First-principles data

Mn2Au2Te (C2/m) was studied in r2SCAN+rVV10, where its magnetic moment equals 0.00 μB/atom.
SnV2O5 (P2_1/c) was studied in r2SCAN+U+rVV10, where its magnetic moment equals 0.00 μB/atom.
Within r2SCAN+rVV10, Sc2Au3P4 (P-1) is found to have a magnetic moment of 0.00 μB/atom.
Within r2SCAN, Na2OsF7 (P-1) (remark: the magnetic order is undecided) is found to have a magnetic moment of 0.10 μB/atom.
CdSn3As2 (P3m1) was studied in r2SCAN+rVV10, where its magnetic moment equals 0.00 μB/atom.
Within HSE06, Bi6FeNb3O18 (P1) is found to have a magnetic moment of 0.00 μB/atom.
TiV2O5 (Cmcm) was studied in r2SCAN+U, where its magnetic moment equals 0.00 μB/atom.
ErFe3N4 (I-42m) was studied in r2SCAN (remark: 4f moments left out), where its magnetic moment equals 0.15 μB/atom.
Within r2SCAN, Cu3InO6 (R-3m) (remark: the magnetic order is undecided) is found to have a magnetic moment of 0.00 μB/atom.
Within r2SCAN, La10ThCoNiSb11 (P1) (remark: the magnetic order is undecided) is found to have a magnetic moment of 0.04 μB/atom.
Within PBEsol, VNi8As2 (Immm) is found to have a magnetic moment of 0.00 μB/atom.
Within r2SCAN, CsSr4YAs4 (P21/m) is found to have a magnetic moment of 0.00 μB/atom.
Within r2SCAN, InGe3N3 (P6_3/m) is found to have a magnetic moment of 0.00 μB/atom.
Ga2C2ON4 (P1) was studied in r2SCAN+rVV10, where its magnetic moment equals 0.00 μB/atom.
Mn2GaGe (I4mm) was studied in r2SCAN, where its magnetic moment equals 0.01 μB/atom.
Mo2SiO5 (P-62m) was studied in r2SCAN, where its magnetic moment equals 0.00 μB/atom.
Ta3C (R-3m) was studied in r2SCAN, where its magnetic moment equals 0.00 μB/atom.
Within r2SCAN, Ba2NbMoO6 (Pm-3m) is found to have a magnetic moment of 0.03 μB/atom.
chalcopyrite ZnSiP2 (I-42d) was studied in LAK, where its magnetic moment equals 0.00 μB/atom.
Within r2SCAN+U, SrMn(CO3)2 (P312) is found to have a magnetic moment of 0.00 μB/atom.
Na11LiCd6Ge6S24 (P1) was studied in r2SCAN+rVV10, where its magnetic moment equals 0.00 μB/atom.
Within r2SCAN+rVV10, MgTaSbO6 (P3) is found to have a magnetic moment of 0.00 μB/atom.
Within r2SCAN, Li8Ti9C79 (Cmmm) is found to have a magnetic moment of 0.00 μB/atom.
Within r2SCAN+rVV10, Y2MnBBi (P4/mmm) is found to have a magnetic moment of 0.08 μB/atom.
Ag2ZnI4 (I-4) was studied in r2SCAN, where its magnetic moment equals 0.00 μB/atom.
CuSc2Te2F4 (P4/mmm) was studied in r2SCAN+rVV10, where its magnetic moment equals 0.00 μB/atom.
Within r2SCAN+U, SrAcFePaO6 (Pc) (remark: the magnetic order is undecided) is found to have a magnetic moment of 0.00 μB/atom.
ScFe4Be8 (I4/mmm) was studied in r2SCAN, where its magnetic moment equals 0.62 μB/atom.
BaCo2RuO5 (Cm) was studied in r2SCAN+U, where its magnetic moment equals 0.11 μB/atom.
Sc4Pt7Ge6 (Im-3m) was studied in r2SCAN, where its magnetic moment equals 0.00 μB/atom.
Within r2SCAN, LaAg (Cmcm) is found to have a magnetic moment of 0.00 μB/atom.
Within r2SCAN, La4Mo6O19 (I23) (remark: the magnetic order is undecided) is found to have a magnetic moment of 0.00 μB/atom.